Ba4Rh3NbO12 (space group R-3m)
functional: hybrid DFT (HSE06)
calculated E_g (direct): 1.24 eV
calculated fundamental gap including spin–orbit effects: 1.04 eV
calculated smallest direct gap including spin–orbit coupling (SOC): 1.24 eV

Rb3AuBr6 (space group Immm)
functional: r²SCAN+rVV10
mean Bader effective charge Q_B of Rb: 0.85 e
mean Bader effective charge Q_B of Au: 0.44 e
mean Bader effective charge Q_B of Br: -0.50 e

HfIrCuIn (space group F-43m)
functional: DFT (r2SCAN)
per-atom electron population of the occupied Hf(5d) states: 3.1
occupied Hf 5d band center relative to the Fermi level: -2.89 eV
per-atom electron population of the occupied Ir(5d) states: 8.1
occupied Ir 5d band center relative to the Fermi level: -2.86 eV
per-atom electron population of the occupied Cu(3d) states: 9.7
occupied Cu 3d band center relative to the Fermi level: -3.39 eV

CaPbMnCl6 (space group P-31c)
functional: r²SCAN+U+rVV10
absolute value of the spin moment μ_S at the Mn site (SOC included): 4.49 Bohr magnetons

HoRh6Ge4 (space group P-6m2)
functional: DFT (r2SCAN)
lightness (L*): 76
CIE a*: 3
b* value: 0.00
C* (CIELAB color): 3

Ba3Rh2WO9 (space group P63/mmc)
functional: DFT (r2SCAN)
electron effective mass m_n* (density of states): 5.8 mₑ
effective density of states in the conduction band at room temperature: 3.5e+20 per cm³
energy separation between the two lowest conduction bands: 0.00 eV
effective mass of a hole (m*_h): 3.4 mₑ
DOS effective mass m*_DOS (holes): 6.6 mₑ
N_V (300 K): 4.2e+20 per cm³

Ni2MnGeO6 (space group R3)
functional: r²SCAN+U
mean Bader effective charge Q_B of Ni: 1.34 e
mean Bader effective charge Q_B of Mn: 2.02 e
mean Bader effective charge Q_B of Ge: 2.52 e
mean Bader effective charge Q_B of O: -1.20 e

Ca3GeSe4 (space group Pmm2)
functional: r²SCAN+rVV10
hole effective mass along the c axis: 0.29 mₑ
effective hole mass parallel to a: 0.50 mₑ

BaCa5Te6 (space group C2/m)
functional: r²SCAN+rVV10
Ca–Te nearest-neighbor distance: 3.10 angstrom
Ba–Te nearest-neighbor distance: 3.37 angstrom

Pb2Bi2Te5 (space group P-3m1)
functional: r²SCAN+rVV10
ρλ along the worst axis: 760 ×10⁻¹⁶ Ω m²

copper(I) hexafluoroantimonate (space group R-3)
functional: DFT (r2SCAN)
E_f: -2.18 eV per atom

Li2IrPdN (space group P4/mmm)
functional: DFT (r2SCAN)
ρλ along the worst axis: 15.1 ×10⁻¹⁶ Ω m²

NbNi8 (space group I4/mmm)
functional: DFT (r2SCAN)
local magnetic moment on Nb: -0.12 Bohr magnetons

V2MoSe2S4 (space group P3m1)
functional: hybrid DFT (HSE06)
calculated energy band gap: 0.00 eV

ordered Cd0.5Zn0.5Te (space group P-4m2)
functional: r²SCAN+rVV10
energy above the ground-state hull: 12 meV per atom
cohesion energy: 2.52 eV per atom
D_calc: 5.76 g/cc
formation enthalpy with spin-orbit coupling: -0.505 eV per atom

LaCoIr2Ga4 (space group R-3m)
functional: DFT (r2SCAN)
density of states at the Fermi level with spin-orbit coupling: 0.45 per eV per atom